Relaxed structures from a DFT study of an ordered monolayer of the thiol C11H25NS (R-SH → RS* + ½ H2, R = 11-aminoundecyl) on bare NiAl(110)

They can include metastable forms, forms that only their symmetry keeps from distorting, and reference structures, such as a clean host or a free molecule. Many lattices were held, and may come from another functional. Learned potentials proposed many of the starting structures, and made any amorphous part.

A slab (8 Al, 11 C, 24 H, 1 N, 8 Ni and 1 S atoms), relaxed in rev-vdW-DF2 with the first 8 atoms held:
53
Lattice="5.7149 0 0 0 4.0411 0 0 0 42" pbc="T T F"
Al 1.429 0 1
Al 4.286 0 1
Ni 0 2.021 1
Ni 2.857 2.021 1
Ni 0 0 3.021
Ni 2.857 0 3.021
Al 1.429 2.021 3.021
Al 4.286 2.021 3.021
Ni 0.009 1.965 5.067
Ni 2.849 1.963 5.07
Al 1.429 3.979 5.06
Al 4.285 3.985 5.055
Al 1.428 1.939 7.073
Al 4.286 1.949 7.11
Ni 2.921 3.994 7.07
Ni 5.645 3.995 7.067
S 1.438 3.575 8.78
H 3.337 1.522 10.045
H 0.871 1.771 10.328
C 1.533 2.648 10.41
H 3.616 3.153 10.676
C 2.96 2.268 10.771
H 1.104 3.348 11.149
H 4.888 0.604 11.938
C 3.042 1.707 12.195
H 2.397 0.811 12.278
C 4.461 1.352 12.636
H 5.106 2.248 12.552
H 2.619 2.447 12.904
H 0.663 3.762 13.863
C 4.522 0.817 14.067
H 3.879 3.961 14.152
C 0.219 0.477 14.541
H 0.862 1.374 14.453
H 4.079 1.567 14.752
H 2.125 2.907 15.786
C 0.266 3.999 15.977
H 5.339 3.101 16.066
H 2.318 0.521 16.372
C 1.677 3.664 16.461
H 5.534 0.714 16.652
H 3.571 2.037 17.721
C 1.719 3.148 17.899
H 1.074 2.254 17.991
H 3.787 3.7 18.274
C 3.132 2.816 18.378
H 1.269 3.901 18.574
H 4.885 1.171 19.758
C 3.18 2.333 19.824
H 2.481 1.477 19.942
N 4.562 2.025 20.226
H 2.804 3.134 20.485
H 4.607 1.826 21.228

A slab (8 Al, 11 C, 24 H, 1 N, 8 Ni and 1 S atoms), relaxed in rev-vdW-DF2 with the first 8 atoms held:
53
Lattice="5.7149 0 0 0 4.0411 0 0 0 42" pbc="T T F"
Al 1.429 0 1
Al 4.286 0 1
Ni 0 2.021 1
Ni 2.857 2.021 1
Ni 0 0 3.021
Ni 2.857 0 3.021
Al 1.429 2.021 3.021
Al 4.286 2.021 3.021
Ni 0.011 1.966 5.065
Ni 2.85 1.962 5.068
Al 1.43 3.98 5.061
Al 4.287 3.987 5.056
Al 1.429 1.943 7.071
Al 4.288 1.951 7.107
Ni 2.924 3.996 7.069
Ni 5.647 3.997 7.069
S 1.442 3.584 8.778
H 3.356 1.545 10.034
H 0.889 1.767 10.313
C 1.541 2.651 10.401
H 3.618 3.177 10.672
C 2.971 2.284 10.763
H 1.104 3.342 11.145
H 4.901 0.617 11.917
C 3.056 1.719 12.184
H 2.412 0.823 12.267
H 5.123 2.258 12.534
C 4.478 1.363 12.619
H 2.636 2.457 12.896
H 0.686 3.77 13.839
C 4.543 0.824 14.048
H 3.902 3.966 14.133
H 0.885 1.382 14.43
C 0.243 0.485 14.518
H 4.101 1.572 14.737
H 2.152 2.914 15.774
H 5.365 3.106 16.042
C 0.29 4.005 15.955
H 2.341 0.531 16.353
C 1.7 3.674 16.444
H 5.555 0.719 16.63
H 3.587 2.05 17.726
C 1.736 3.165 17.885
H 1.09 2.272 17.979
H 3.804 3.717 18.265
C 3.147 2.834 18.373
H 1.285 3.923 18.554
H 4.895 1.204 19.791
C 3.189 2.365 19.825
H 2.49 1.509 19.948
N 4.568 2.066 20.239
H 2.807 3.171 20.477
H 4.609 1.888 21.246

A slab (8 Al, 11 C, 24 H, 1 N, 8 Ni and 1 S atoms), relaxed in rev-vdW-DF2 with the first 8 atoms held:
53
Lattice="-2.8575 4.0411 0 -2.8575 -4.0411 0 0 0 42" pbc="T T F"
Ni -2.857 -2.02 1
Al -4.286 0 1
Al -1.429 0 1
Ni -2.857 2.021 1
Al -1.429 -2.021 3.021
Ni -2.857 0 3.021
Ni 0 0 3.021
Al -1.429 2.021 3.021
Ni -2.868 -2.081 5.051
Al -4.286 -0.052 5.051
Al -1.428 -0.065 5.072
Ni -2.845 1.958 5.055
Al -1.428 -2.018 7.051
Ni -2.891 -0.072 7.112
Al -1.428 1.884 7.084
Ni -2.821 3.966 7.112
S -4.279 -0.228 8.902
H -1.358 1.388 9.534
C -4.222 -1.69 10.079
H -2.091 -1.596 10.352
H -2.312 2.405 10.644
C -3.003 -1.574 10.979
H -2.916 -3.676 11.467
H -3.008 -0.595 11.495
C -2.952 -2.709 12.004
H -3.679 1.436 12.371
H -1.033 1.322 12.592
C -4.619 1.434 12.957
H -1.793 -1.633 13.483
H -4.538 -0.671 13.459
C -4.578 0.303 13.984
H -2.453 0.415 14.395
H -2.67 -3.745 14.556
C -3.407 0.404 14.96
H -3.317 -1.703 15.455
H -3.452 1.377 15.49
C -3.374 -0.731 15.983
H -1.259 -0.594 16.414
H -4.333 -0.75 16.539
C -2.216 -0.621 16.974
H -2.112 -2.729 17.448
H -2.275 0.346 17.509
C -2.177 -1.764 17.988
H -2.911 2.385 18.432
H -3.134 -1.797 18.545
C -3.874 2.388 18.976
H -1.077 -0.681 19.504
H -3.801 0.286 19.466
C -3.868 1.254 19.993
H -1.983 -2.785 20.531
N -2.7 1.354 20.887
H -2.75 2.221 21.43
H -2.709 0.588 21.565

A slab (20 Al, 22 C, 48 H, 2 N, 20 Ni and 2 S atoms), relaxed in rev-vdW-DF2 with the first 20 atoms held:
114
Lattice="-8.5724 8.0821 0 -2.8575 -4.0411 0 0 0 42" pbc="T T F"
Ni -2.857 -2.02 1
Al -4.286 0 1
Al -1.429 0 1
Ni -8.572 2.021 1
Ni -5.715 2.021 1
Ni -2.858 2.021 1
Al -10.001 4.041 1
Al -7.144 4.041 1
Al -4.286 4.041 1
Ni -8.572 6.062 1
Al -4.286 -2.021 3.021
Al -1.429 -2.021 3.021
Ni -5.715 0 3.021
Ni -2.857 0 3.021
Ni 0 0 3.021
Al -7.144 2.021 3.021
Al -4.286 2.021 3.021
Ni -8.572 4.041 3.021
Ni -5.715 4.041 3.021
Al -7.144 6.062 3.021
Ni -2.874 -2.036 5.031
Al -1.415 -0.041 5
Ni -5.714 1.991 5.026
Al -4.309 -0.022 5.067
Ni -8.605 1.973 5.076
Ni -2.819 1.987 5.09
Al -9.988 4.008 5.079
Al -7.173 3.99 5.075
Al -4.261 4.014 5.074
Ni -8.552 6.012 5.126
Ni -2.804 0.014 6.909
Ni -0.067 -0.033 6.942
Ni -5.72 4.005 6.967
Al -7.128 1.98 7.103
Al -4.304 2.034 7.082
Ni -8.597 4.011 7.138
Al -1.468 -2.035 7.15
Ni -5.665 0.009 7.172
Al -4.233 -2.078 7.282
Al -7.169 5.96 7.274
H -2.974 0.304 9.129
S -9.505 3.304 9.109
S -5.068 -0.921 9.174
H -8.019 1.433 9.632
H -6.534 3.451 9.798
C -3.592 -0.114 9.946
H -2.437 -1.926 10.176
C -8.341 2.338 10.183
H -0.926 0.055 10.445
H -3.971 0.74 10.532
C -7.147 3.139 10.668
C -2.748 -1.056 10.789
H -8.964 2.005 11.03
H -6.014 1.362 11.141
H -7.493 4.069 11.158
C -1.508 -0.321 11.309
H -4.396 3.273 11.274
H -3.338 -1.462 11.631
C -6.302 2.309 11.638
H -8.818 6.031 11.6
H -1.828 0.574 11.878
H -10.233 4.017 11.913
C -5.051 3.03 12.134
C -9.179 6.898 12.189
H -6.924 2.017 12.505
H -5.34 4 12.584
H -3.991 1.234 12.722
H -5.209 -0.896 12.799
C -10.845 3.631 12.752
H -1.197 -1.607 13.025
C -4.266 2.213 13.161
H -6.763 5.935 13.189
H -2.644 -3.556 13.288
H -8.127 3.904 13.393
C -5.86 -1.133 13.664
C -9.972 2.812 13.702
H -4.923 1.977 14.021
H -6.131 -0.154 14.108
H -1.954 1.105 14.23
C -8.767 3.583 14.236
H -3.157 -1.038 14.305
H -7.723 6.502 14.556
C -2.219 2.08 14.683
H -9.116 4.517 14.716
H -7.607 1.835 14.766
H -6.073 3.821 14.898
C -3.802 -1.275 15.174
C -7.937 2.782 15.238
H -4.055 -0.301 15.635
H -2.865 1.845 15.551
H -2.811 -3.116 15.737
H -1.065 -1.302 15.688
C -6.716 3.54 15.754
H -8.585 2.49 16.087
C -3.01 -2.119 16.175
H -7.038 4.494 16.211
H -5.56 1.783 16.306
H -4.039 3.772 16.37
C -1.686 -1.48 16.586
C -5.888 2.738 16.757
H -1.877 -0.485 17.033
H -3.637 -2.299 17.07
H -9.286 4.75 17.126
C -4.655 3.489 17.241
H -6.52 2.468 17.627
C -9.457 5.749 17.564
H -4.973 4.442 17.718
N -8.144 6.358 17.829
N -3.824 2.644 18.113
H -8.258 7.289 18.238
H -5.822 -0.905 18.374
H -10.063 5.595 18.486
H -7.609 5.8 18.499
H -4.319 2.435 18.984

A slab (20 Al, 22 C, 48 H, 2 N, 20 Ni and 2 S atoms), relaxed in rev-vdW-DF2 with the first 20 atoms held:
114
Lattice="-8.5724 8.0821 0 -2.8575 -4.0411 0 0 0 42" pbc="T T F"
Ni -2.857 -2.02 1
Al -4.286 0 1
Al -1.429 0 1
Ni -8.572 2.021 1
Ni -5.715 2.021 1
Ni -2.858 2.021 1
Al -10.001 4.041 1
Al -7.144 4.041 1
Al -4.286 4.041 1
Ni -8.572 6.062 1
Al -4.286 -2.021 3.021
Al -1.429 -2.021 3.021
Ni -5.715 0 3.021
Ni -2.857 0 3.021
Ni 0 0 3.021
Al -7.144 2.021 3.021
Al -4.286 2.021 3.021
Ni -8.572 4.041 3.021
Ni -5.715 4.041 3.021
Al -7.144 6.062 3.021
Al -4.255 0.04 5.047
Ni -2.825 2.038 5.021
Ni -8.579 6.082 5.022
Ni -2.839 -1.984 5.069
Al -1.405 0.027 5.074
Ni -8.571 2.01 5.109
Ni -5.766 2.01 5.101
Al -10.026 4.043 5.056
Al -7.146 4.041 5.066
Al -4.329 4.025 5.087
Ni -5.685 0.025 6.947
Ni -8.605 4.042 6.953
Al -4.276 -1.916 7.093
Ni -2.817 0.055 7.113
Al -4.252 2.05 7.09
Al -9.972 6.012 7.095
Al -7.182 6.093 7.141
Ni -2.887 -4.008 7.168
Ni -5.803 4.042 7.163
Al -7.189 1.931 7.272
S -1.435 0.286 8.943
S -6.284 3.01 9.158
H -3.726 -1.371 9.391
H -8.586 3.757 9.405
H -3.376 2.35 9.934
H -7.2 5.801 9.883
C -4.131 -2.202 9.998
C -7.717 3.716 10.09
H -4.972 0.338 10.555
H -3.346 -2.47 10.725
C -2.56 2.271 10.679
C -7.448 5.081 10.69
H -9.527 5.654 10.769
H -7.933 2.973 10.878
C -5.212 -0.402 11.343
H -2.877 1.517 11.421
H -6.562 5.035 11.351
H -8.181 7.684 11.355
H -7.295 0.146 11.466
C -8.667 5.585 11.465
H -4.328 -0.448 12.01
H -5.946 2.191 12.011
C -6.419 0.087 12.143
C -8.447 6.94 12.129
H -1.958 -0.581 12.234
H -8.947 4.84 12.235
C -6.175 1.447 12.798
H -7.573 6.876 12.807
H -3.484 -2.591 12.889
C -1.091 -0.665 12.919
H -3.821 3.385 12.92
H -8.26 1.991 13.033
H -5.267 1.388 13.431
H -6.906 4.055 13.503
C -0.873 0.668 13.631
H -1.368 -1.436 13.664
C -7.343 1.94 13.654
H -2.962 1.187 13.825
H -2.835 -3.454 14.28
C -7.102 3.307 14.295
H -4.472 -0.803 14.368
H -7.559 1.196 14.444
C -2.064 1.125 14.472
H -9.192 3.793 14.566
H -6.175 3.267 14.902
H -7.852 5.895 14.95
C -4.683 -1.565 15.144
H -2.295 0.365 15.241
C -8.262 3.785 15.169
H -3.909 3.005 15.385
H -3.771 -1.613 15.77
C -8.047 5.175 15.768
H -5.387 1.015 15.864
C -5.85 -1.091 16.008
H -8.437 3.055 15.982
H -10.149 5.661 15.973
H -0.25 -0.32 16.314
H -7.131 5.171 16.391
C -9.235 5.666 16.595
C -5.59 0.267 16.655
H -3.206 2.198 16.791
H -7.676 0.767 16.891
C -9.047 7.075 17.148
H -4.676 0.219 17.274
H -6.298 2.765 17.385
H -9.424 4.962 17.43
C -6.751 0.756 17.514
N -1.703 -0.528 17.797
H -8.155 7.089 17.813
H -1.625 0.462 18.047
N -6.435 2.058 18.114
H -6.935 0.037 18.331
H -1.878 -1.038 18.667
H -7.198 2.387 18.71

A slab (20 Al, 22 C, 48 H, 2 N, 20 Ni and 2 S atoms), relaxed in rev-vdW-DF2 with the first 20 atoms held:
114
Lattice="2.8575 8.0821 0 -5.7149 4.0411 0 0 0 42" pbc="T T F"
Ni -2.857 2.021 1
Ni 0 2.021 1
Al -4.286 4.041 1
Al -1.429 4.041 1
Al 1.429 4.041 1
Ni -2.857 6.062 1
Ni 0 6.062 1
Al -1.429 8.082 1
Al 1.429 8.082 1
Ni -2.858 10.103 1
Ni 0 0 3.021
Al -1.429 2.021 3.021
Ni -2.857 4.041 3.021
Ni 0 4.041 3.021
Al -4.286 6.062 3.021
Al -1.429 6.062 3.021
Al 1.429 6.062 3.021
Ni -2.857 8.082 3.021
Ni 0 8.082 3.021
Al -1.429 10.103 3.021
Ni -0.013 2.03 5.008
Al -4.274 8.097 4.995
Ni -2.861 10.145 5.048
Ni -2.858 2.058 5.084
Al -4.281 4.064 5.105
Al -1.451 4.078 5.064
Ni -2.831 6.088 5.073
Ni -0.016 6.087 5.094
Al -1.407 8.119 5.067
Al 1.423 8.099 5.056
Ni 0.055 4.038 6.923
Ni -2.874 8.097 6.955
Al -1.397 2.075 7.083
Ni -2.842 4.023 7.143
Al 1.435 5.989 7.117
Al -4.3 6.09 7.065
Ni 0.021 8.14 7.1
Ni 2.826 8.093 7.098
Al -1.414 6.148 7.236
Al -1.451 10.112 7.166
S 1.426 8.072 8.884
S -2.056 4.897 9.118
H -4.284 5.866 9.397
H -0.891 2.247 9.728
H -2.63 7.786 9.759
C -3.39 5.784 10.048
H -0.488 10.116 10.144
C -1.307 1.331 10.184
H 0.722 3.956 10.439
C -3.01 7.153 10.587
H -0.559 0.933 10.892
H -3.675 5.1 10.863
C 0.234 9.712 10.879
C -4.234 7.815 11.227
H -3.507 9.858 11.241
H -2.188 7.055 11.32
H -0.209 8.784 11.287
H -1.836 3.518 11.552
H -0.201 5.949 11.81
H 1.018 3.068 11.947
H -4.395 3.453 11.892
C -2.382 2.66 11.989
C 1.775 5.085 11.952
C 0.52 5.669 12.604
C -3.651 3.176 12.667
H -3.17 8.951 12.729
H -1.706 2.228 12.752
H 1.272 7.68 12.929
H -2.825 5.153 12.974
H 0.024 4.877 13.201
H -1.27 10.453 13.256
H 0.389 1.227 13.375
H -1.18 7.77 13.432
C 0.79 6.869 13.511
C -3.365 4.383 13.562
C -4.611 5.009 14.182
C -0.468 7.404 14.199
H 1.528 6.576 14.284
H -2.665 4.082 14.364
H -3.817 7.015 14.384
H -0.984 6.573 14.716
H 0.347 9.349 14.684
H -0.577 3.075 14.815
H -5.13 4.258 14.809
C -4.319 6.257 15.018
H -2.137 9.449 15.142
C -0.179 8.523 15.199
C 0.131 2.814 15.628
H -3.608 6.013 15.829
H 0.889 4.826 15.924
C -1.423 9.073 15.902
H 0.532 8.148 15.963
H -0.379 2.037 16.232
H -1.58 4.943 16.183
H -3.351 2.903 16.341
H -1.94 8.258 16.443
C 0.361 4.046 16.506
H -2.9 11.347 16.751
C -1.071 10.206 16.869
C -0.962 4.6 17.033
H 1.034 3.776 17.342
H -1.534 3.782 17.511
C -2.278 10.865 17.526
H -0.21 6.547 17.605
H -0.401 9.81 17.66
C -0.847 5.747 18.029
H -2.912 10.089 18.004
N -2.183 6.303 18.293
H -2.877 5.553 18.403
N -4.7 3.839 18.464
H -5.508 4.364 18.809
H -0.329 5.379 18.941
H -2.195 6.869 19.144
H -4.263 3.412 19.286
